First-principles data

The point defect Zr<sub>Y</sub> in YAl<sub>3</sub>N<sub>4</sub> (Cm) (alloy with an ordered atomic arrangement) was studied in HSE, where its distance from the Zr atom to its nearest neighbour, N (charge +1) equals 1.99 Å and its displacement of the Zr atom from the lattice site (charge +1) equals 0.01 Å.
The point defect Zr<sub>Ga</sub> in ordered Ga<sub>0.125</sub>Al<sub>0.875</sub>N (Cm) (alloy with an ordered atomic arrangement) was studied in r²SCAN (remark: this charge state isn't settled), where its distance from the Zr atom to its nearest neighbour, N (charge 0) equals 2.06 Å and its displacement of the Zr atom from the lattice site (charge 0) equals 0.21 Å.